Simulation summary

Within GGA-PBEsol, polar orthorhombic (space group No. 29) ZrO2 with La on 6.25% of cation sites, compensating V_O on 1.56% and uncompensated V_O on 1.56% of O sites (stress-free, one quasi-random Zr30La2O62 cell, uniform polarization reversal through the tetragonal structure) (remark: not checked against measurements; an electronic state is unsure) is found to have an energy of the reversed state relative to the start, with the dopants left in place of 40.9 meV per formula unit.
ZrO2 (polar orthorhombic, No. 29) doped with Y and Ta on 6.25% and 6.25% of the cation sites respectively (stress-free, one quasi-random Zr28Y2Ta2O64 cell, uniform polarization reversal with the polar and spacer layers swapping roles) was studied in r²SCAN (remark: not checked against measurements), where its energy of the reversed state relative to the start, with the dopants left in place equals -1.9 meV per formula unit and its spontaneous polarization (half the charge switched along c) equals 51.1 μC/cm².
Within r2SCAN+rVV10, Si-doped polar orthorhombic HfO2 (Pca2₁) with Si on 6.25% of cation sites ((111) film at 0% biaxial strain, one quasi-random Hf30Si2O64 cell, uniform polarization reversal with the polar and spacer layers swapping roles) (remark: not checked against measurements) is found to have an energy of the reversed state relative to the start, with the dopants left in place of 0.0 meV per formula unit, a spontaneous polarization (half the charge switched along c) of 40.9 μC/cm² and a spontaneous polarization (normal to the film) of 23.9 μC/cm².
wurtzite ZnO with 75% Mg on the cation sublattice (stress-free, one quasi-random Mg36Zn12O48 cell, uniform polarization reversal through the layered hexagonal structure) was studied in r2SCAN+rVV10 (remark: not checked against measurements), where its energy of the reversed state relative to the start, with the dopants left in place equals -0.1 meV per formula unit.
Within r2SCAN+rVV10, polar orthorhombic (Pca21) Hf0.5Zr0.5O2 with Ga on 12.5% of the cation sites and Nb on 12.5% of the cation sites (stress-free, one quasi-random Hf12Zr12Ga4Nb4O64 cell, uniform polarization reversal with the polar and spacer layers swapping roles) (remark: not checked against measurements) is found to have an energy of the reversed state relative to the start, with the dopants left in place of 11.8 meV per formula unit and a spontaneous polarization (half the charge switched along c) of 42.3 μC/cm².
polar orthorhombic (Pca21) ZrO2 with Sc on 6.25% of the cation sites and Ta on 6.25% of the cation sites (stress-free, one quasi-random Zr28Sc2Ta2O64 cell, uniform polarization reversal with the polar and spacer layers swapping roles) was studied in r2SCAN+rVV10 (remark: not checked against measurements), where its energy of the reversed state relative to the start, with the dopants left in place equals 1.1 meV per formula unit and its spontaneous polarization (half the charge switched along c) equals 53.8 μC/cm².
wurtzite-structure AlN alloyed with Sc at 50% cation-site occupancy, Sc atoms filling entire columns along c (stress-free, Al24Sc24N48 cell, uniform polarization reversal through the layered hexagonal structure) was studied in GGA-PBEsol (remark: not checked against measurements), where its energy of the reversed state relative to the start, with the dopants left in place equals -0.1 meV per formula unit.
La–Sc co-doped polar o-phase HfO2 (Pca2_1) with La on 3.12% and Sc on 3.12% of cation sites, compensated by vacancies on 1.56% of O sites (stress-free, one quasi-random Hf30LaScO63 cell, uniform polarization reversal with the polar and spacer layers swapping roles) was studied in LDA (remark: not checked against measurements), where its energy of the reversed state relative to the start, with the dopants left in place equals 19.7 meV per formula unit and its spontaneous polarization (half the charge switched along c) equals 51.7 μC/cm².
Within r2SCAN+rVV10, Pca2_1 ZrO2:Mo with 6.25% Mo and 3.12% charge-compensating vacancies, both on the cation sublattice (stress-free, one quasi-random Zr29Mo2O64 cell, uniform polarization reversal with the polar and spacer layers swapping roles) (remark: not checked against measurements) is found to have an energy of the reversed state relative to the start, with the dopants left in place of 9.8 meV per formula unit and a spontaneous polarization (half the charge switched along c) of 55.7 μC/cm².
Within LDA, ZrO2 (polar orthorhombic, No. 29) doped with Sc and Nb on 6.25% and 6.25% of the cation sites respectively (stress-free, one quasi-random Zr28Sc2Nb2O64 cell, uniform polarization reversal with the polar and spacer layers swapping roles) (remark: not checked against measurements) is found to have an energy of the reversed state relative to the start, with the dopants left in place of 1.3 meV per formula unit and a spontaneous polarization (half the charge switched along c) of 57.0 μC/cm².
Within LDA, C-doped polar orthorhombic HfO2 (Pca2₁) with C on 3.12% of cation sites (stress-free, one quasi-random Hf31CO64 cell, uniform polarization reversal with oxygen crossing the cation planes, through Pbcm) (remark: not checked against measurements) is found to have an energy of the reversed state relative to the start, with the dopants left in place of 0.0 meV per formula unit and a spontaneous polarization (half the charge switched along c) of 69.9 μC/cm².
Within LDA, the polar o-phase of Hf0.5Zr0.5O2 (Pca2_1) with Ge substituting 6.25% of the cations and 1.56% of the O sites left vacant without charge compensation (stress-free, one quasi-random Hf15Zr15Ge2O63 cell, uniform polarization reversal with the polar and spacer layers swapping roles) (remark: not checked against measurements) is found to have an energy of the reversed state relative to the start, with the dopants left in place of 20.8 meV per formula unit and a spontaneous polarization (half the charge switched along c) of 48.6 μC/cm².
Within r²SCAN, La–Ce co-doped polar o-phase HfO2 (Pca2_1) with La on 6.25% and Ce on 3.12% of cation sites, compensated by vacancies on 1.56% of O sites (stress-free, one quasi-random Hf29La2CeO63 cell, uniform polarization reversal with the polar and spacer layers swapping roles) (remark: not checked against measurements) is found to have an energy of the reversed state relative to the start, with the dopants left in place of 17.2 meV per formula unit and a spontaneous polarization (half the charge switched along c) of 43.7 μC/cm².
Within r2SCAN+rVV10, polar orthorhombic (Pca21) Hf0.5Zr0.5O2 with Ce on 6.25% of the cation sites ((111) film at +2% biaxial strain, one quasi-random Hf15Zr15Ce2O64 cell, uniform polarization reversal with the polar and spacer layers swapping roles) (remark: not checked against measurements) is found to have an energy of the reversed state relative to the start, with the dopants left in place of 0.3 meV per formula unit, a spontaneous polarization (half the charge switched along c) of 46.4 μC/cm² and a spontaneous polarization (normal to the film) of 26.4 μC/cm².
HfO2:Fe (Pca2₁, 12.5% cation-site substitution, 3.12% of O sites vacant for charge balance) (stress-free, one quasi-random Hf28Fe4O62 cell, uniform polarization reversal with the polar and spacer layers swapping roles) was studied in LDA (remark: not checked against measurements; an electronic state is unsure), where its energy of the reversed state relative to the start, with the dopants left in place equals 46.4 meV per formula unit and its spontaneous polarization (half the charge switched along c) equals 48.5 μC/cm².
Al–Ti co-doped polar o-phase HfO2 (Pca2_1) with Al on 12.5% and Ti on 6.25% of cation sites, compensated by vacancies on 3.12% of O sites (stress-free, one quasi-random Hf26Al4Ti2O62 cell, uniform polarization reversal with the polar and spacer layers swapping roles) was studied in r²SCAN (remark: not checked against measurements; the polar phase is strongly distorted), where its energy of the reversed state relative to the start, with the dopants left in place equals 12.9 meV per formula unit and its spontaneous polarization (half the charge switched along c) equals 38.9 μC/cm².
ZrO2 (polar orthorhombic, No. 29) doped with Lu and Nb on 3.12% and 3.12% of the cation sites respectively (stress-free, one quasi-random Zr30LuNbO64 cell, uniform polarization reversal with the polar and spacer layers swapping roles) was studied in GGA-PBEsol (remark: not checked against measurements), where its energy of the reversed state relative to the start, with the dopants left in place equals 0.0 meV per formula unit and its spontaneous polarization (half the charge switched along c) equals 54.3 μC/cm².
Within r2SCAN+rVV10, Hf0.5Zr0.5O2 (polar orthorhombic, No. 29) doped with La and Ta on 3.12% and 3.12% of the cation sites respectively (stress-free, one quasi-random Hf15Zr15LaTaO64 cell, uniform polarization reversal with the polar and spacer layers swapping roles) (remark: not checked against measurements) is found to have an energy of the reversed state relative to the start, with the dopants left in place of -0.4 meV per formula unit and a spontaneous polarization (half the charge switched along c) of 52.7 μC/cm².
Within LDA, Ce-doped polar orthorhombic Hf0.5Zr0.5O2 (Pca2₁) with Ce on 9.38% of cation sites (stress-free, one quasi-random Zr15Hf14Ce3O64 cell, uniform polarization reversal with the polar and spacer layers swapping roles) (remark: not checked against measurements) is found to have an energy of the reversed state relative to the start, with the dopants left in place of 0.1 meV per formula unit and a spontaneous polarization (half the charge switched along c) of 51.6 μC/cm².
ZrO2 (polar orthorhombic, No. 29) doped with Lu and Ta on 3.12% and 3.12% of the cation sites respectively (stress-free, one quasi-random Zr30LuTaO64 cell, uniform polarization reversal with the polar and spacer layers swapping roles) was studied in r²SCAN (remark: not checked against measurements), where its energy of the reversed state relative to the start, with the dopants left in place equals 0.0 meV per formula unit and its spontaneous polarization (half the charge switched along c) equals 51.5 μC/cm².
Within LDA, ZrO2 (polar orthorhombic, No. 29) doped with Sc and Nb on 3.12% and 3.12% of the cation sites respectively (stress-free, one quasi-random Zr30ScNbO64 cell, uniform polarization reversal with the polar and spacer layers swapping roles) (remark: not checked against measurements) is found to have an energy of the reversed state relative to the start, with the dopants left in place of -0.2 meV per formula unit and a spontaneous polarization (half the charge switched along c) of 56.6 μC/cm².
Within r²SCAN, polar orthorhombic (Pca21) HfO2 with Al on 12.5% of the cation sites and compensating vacancies on 3.12% of the O sites, with the dopants filling adjacent cation planes in turn, normal to the polar phase's b axis (stress-free, Hf28Al4O62 cell, uniform polarization reversal with the polar and spacer layers swapping roles) (remark: not checked against measurements; includes an atom's hop to another site) is found to have an energy of the reversed state relative to the start, with the dopants left in place of -0.1 meV per formula unit and a spontaneous polarization (half the charge switched along c) of 50.6 μC/cm².
HfO2:Ni (Pca2₁, 9.38% cation-site substitution, 4.69% of O sites vacant for charge balance) (stress-free, one quasi-random Hf29Ni3O61 cell, uniform polarization reversal through the tetragonal structure) was studied in LDA (remark: not checked against measurements; an electronic state is unsure), where its energy of the reversed state relative to the start, with the dopants left in place equals 22.5 meV per formula unit.
Within r2SCAN+rVV10, La–Ga co-doped polar o-phase Hf0.5Zr0.5O2 (Pca2_1) with La on 3.12% and Ga on 3.12% of cation sites, compensated by vacancies on 1.56% of O sites (stress-free, one quasi-random Hf15Zr15LaGaO63 cell, uniform polarization reversal with the polar and spacer layers swapping roles) (remark: not checked against measurements) is found to have an energy of the reversed state relative to the start, with the dopants left in place of 18.3 meV per formula unit and a spontaneous polarization (half the charge switched along c) of 47.8 μC/cm².
Within LDA, Y–Ga co-doped polar o-phase Hf0.5Zr0.5O2 (Pca2_1) with Y on 3.12% and Ga on 3.12% of cation sites, compensated by vacancies on 1.56% of O sites (stress-free, one quasi-random Hf15Zr15YGaO63 cell, uniform polarization reversal through the tetragonal structure) (remark: not checked against measurements) is found to have an energy of the reversed state relative to the start, with the dopants left in place of 23.6 meV per formula unit and a spontaneous polarization (half the charge switched along c) of 49.9 μC/cm².
Within r²SCAN, anion-doped polar o-HfO2 with 3.12% of the anion sites occupied by N and 1.56% of the O sites vacant as charge compensation (stress-free, Hf32O61N2 cell, uniform polarization reversal with the polar and spacer layers swapping roles) (remark: not checked against measurements) is found to have an energy of the reversed state relative to the start, with the dopants left in place of 31.5 meV per formula unit and a spontaneous polarization (half the charge switched along c) of 50.0 μC/cm².
ZrO2:Ni (Pca2₁, 9.38% cation-site substitution, 4.69% of O sites vacant for charge balance) (stress-free, one quasi-random Zr29Ni3O61 cell, uniform polarization reversal through the tetragonal structure) was studied in r2SCAN+rVV10 (remark: not checked against measurements), where its energy of the reversed state relative to the start, with the dopants left in place equals 13.2 meV per formula unit and its spontaneous polarization (half the charge switched along c) equals 38.8 μC/cm².
Hf0.5Zr0.5O2:Ca (Pca2₁, 3.12% cation-site substitution, 1.56% of O sites vacant for charge balance) ((111) film at +2% biaxial strain, one quasi-random Zr16Hf15CaO63 cell, uniform polarization reversal with the polar and spacer layers swapping roles) was studied in r²SCAN (remark: not checked against measurements), where its energy of the reversed state relative to the start, with the dopants left in place equals 9.4 meV per formula unit and its spontaneous polarization (half the charge switched along c) equals 42.8 μC/cm².
Within r²SCAN, Hf0.5Zr0.5O2:Pb (Pca2₁, 3.12% cation-site substitution, 1.56% of O sites vacant for charge balance) (stress-free, one quasi-random Zr16Hf15PbO63 cell, uniform polarization reversal with the polar and spacer layers swapping roles) (remark: not checked against measurements) is found to have an energy of the reversed state relative to the start, with the dopants left in place of 23.1 meV per formula unit and a spontaneous polarization (half the charge switched along c) of 47.7 μC/cm².
Within GGA-PBEsol, Pca2₁ HfO2 with an uncompensated oxygen-vacancy concentration of 1.56% of the O sublattice ((111) film at 0% biaxial strain, Hf32O63 cell, uniform polarization reversal with the polar and spacer layers swapping roles) (remark: not checked against measurements) is found to have an energy of the reversed state relative to the start, with the dopants left in place of 7.7 meV per formula unit and a spontaneous polarization (half the charge switched along c) of 55.0 μC/cm².
Within LDA, Hf0.5Zr0.5O2:Sc (Pca2₁, 6.25% cation-site substitution, 1.56% of O sites vacant for charge balance) (stress-free, one quasi-random Hf15Zr15Sc2O63 cell, uniform polarization reversal with the polar and spacer layers swapping roles) (remark: not checked against measurements) is found to have an energy of the reversed state relative to the start, with the dopants left in place of 15.0 meV per formula unit and a spontaneous polarization (half the charge switched along c) of 52.5 μC/cm².
La–Ti co-doped polar o-phase HfO2 (Pca2_1) with La on 12.5% and Ti on 6.25% of cation sites, compensated by vacancies on 3.12% of O sites (stress-free, one quasi-random Hf26La4Ti2O62 cell, uniform polarization reversal with the polar and spacer layers swapping roles) was studied in r2SCAN+rVV10 (remark: not checked against measurements; the polar phase is strongly distorted), where its energy of the reversed state relative to the start, with the dopants left in place equals 19.2 meV per formula unit and its spontaneous polarization (half the charge switched along c) equals 36.8 μC/cm².